* excess Rh atom dissolved in P-doped SiO2 glass with P:Si of 1:8, charge 0, mean over cells: HSE06 on r²SCAN geometries (remark: not checked against measurements; the glass is a bond-switching model) barrier to migrate 10 Å from its lowest site 1.51 eV
* cobalt diffusing through bulk ruthenium: DFT-r2SCAN (remark: this method missed its lab check) migration barrier of the pair of substitutional Co and a vacancy on Ru sites 2.04 eV
* Ga-Zn-O in the amorphous phase (Ga:Zn at. ratio 5:1), H that isn't a hydroxyl's at an O vacancy holding one H (charge 0; with one electron trapped on metals): LAK on r²SCAN geometries (remark: not checked against measurements; a learned potential made the glass; such forms are almost never the stable ones; some sites may ionize in a larger cell; some sites aren't minima in HSE06) isotropic ¹H hyperfine coupling (mean over the 8 sites where it's bonded to 1 Ga and 1 Zn) 101 MHz
* I-terminated Si(100)-(2×1) (one I per dimer atom), etch step (*Si)2(*SiI)SiI + H2O(g) + H2O(g) → (*Si)2(*SiI)Si(OH) + HI(g) + H2O(g) (H2O replacing I, with a second H2O as the proton's relay), 1.18 nm² cell: transition-state theory on HSE06-D3(BJ)//r²SCAN+rVV10 with a ωB97M-V cluster correction (remark: r2SCAN+rVV10 missed its lab check on barriers; a higher saddle may lie on the way; includes the strain of a crowded layer) log10 of the rate constant of crossing the barrier in s⁻¹ (from the adsorbed state, 25 °C) -10.5, log10 of the rate constant of crossing the barrier in s⁻¹ (from the adsorbed state, 250 °C) -2.7, log10 of the rate constant of crossing the barrier in s⁻¹ (from the adsorbed state, 600 °C) 1.4
* C_Si–H complex near the Si(001)/Si₄O₅N₂ interface, 3.5 Å into the Si from interface 1: DFT-HSE06 (remark: one site in one model) net spin moment (charge state 0) 1 μB, largest Hirshfeld spin of one atom, on Si (charge state 0) 0.47 μB
* zincblende boron phosphide in F4̄3m, Tiᵢ defect, charge +1, 3 unpaired electrons: DFT-PBEsol on-site force constant of Ti (in any direction) 29.7 eV/Å²
* GaN(0001), with OH on three in four of the top Ga atoms and H2O on the rest, surface O atom (bonded to Mo of the adsorbate; accepting an H bond from O; 1.6 Å above the adsorbate-free surface's top heavy atom) beside reacted MoF6 (turned into F6MoO (with O from the slab, on Ga)), coverage 0.95 per nm²: r²SCAN+rVV10 (remark: the slab has an unscreened polarization field; the surface is metastable, as it has a lower form; other products may be lower) bond length O-Mo (to the adsorbate) 1.67 Å, hydrogen-bond length from H to its acceptor (accepted from O) 1.83 Å
* bixbyite indium oxide in Ia3̄, Te_O defect, in its lowest form at each charge: DFT-HSE06 (remark: not checked against measurements) relaxation volume (charge 0) 26.5 Å³, slope of the formation energy with tensile biaxial strain in the (001) plane (charge 0, minimum over orientations) -330 meV/%, slope of the formation energy with tensile biaxial strain in the (001) plane (charge 0, maximum over orientations) -217 meV/%, slope of the formation energy with tensile strain under uniaxial stress along [110] (charge 0, minimum over orientations) -172 meV/%, slope of the formation energy with tensile strain under uniaxial stress along [110] (charge 0, maximum over orientations) -46 meV/%
* In-Ga-O in the amorphous phase (In:Ga at. ratio 2:1), O atom (bonded to 3 In; 3.31 Å from the defect) at an O vacancy holding one H (charge -1; as H on metal; the missing O was bonded to 2 In and 1 Ga; nearest metals In at 1.6 Å, Ga at 1.8 Å, In at 2.2 Å, In at 3.5 Å and In at 3.5 Å): LAK on r²SCAN geometries (remark: such values missed their lab check; a learned potential made the glass; it may ionize in a larger cell; metals trap two of the electrons, and in HSE06 such forms are almost never as stable as charge +1) quadrupole coupling C_Q of ¹⁷O 2.89 MHz
* HfF₄ surface with (100) orientation, ligand transfer F* + Sn(CH3)4 → CH3* + SnF(CH3)3, which hands CH3 to a top Hf atom (originally bonded to 6 F), 1.52 nm² cell: RPBE//r²SCAN+rVV10 (remark: not checked against measurements) energy of the most strongly bound state found (relative to the separated reactants) 0.64 eV, reaction energy (from the most strongly bound state found to the separated products) 0.59 eV
* glassy GeS₂, reaction S-S + H2 → S-H + H-S of one molecule with one S-S bond, at one 2.05 Å bond picked for a low transition state and as typical, with the attacked S bonded to 1 S and 1 Ge, and the leaving S to 1 S and 1 Ge at an angle of 100° to the bond, with the molecule beside it, before it reacts: r²SCAN+rVV10 (remark: a learned potential made the glass) Bader charge of the attacked S -0.29 e, Bader charge of the leaving S -0.35 e, Bader charge of the molecule's attacking H 0.00 e, Bader charge of the transferred H -0.02 e
* a single In adatom at a close-packed step of Cu(100): transition-state theory on PBEsol with r²SCAN+rVV10's prefactor (remark: the same calculation in r2SCAN+rVV10 missed its lab check on barriers) rate per path of descending the step by a hop (25 °C) 60000 s⁻¹, rate per path of descending the step by a hop (100 °C) 2e+06 s⁻¹, rate per path of descending the step by a hop (250 °C) 1e+08 s⁻¹, rate per path of descending the step by a hop (400 °C) 9.3e+08 s⁻¹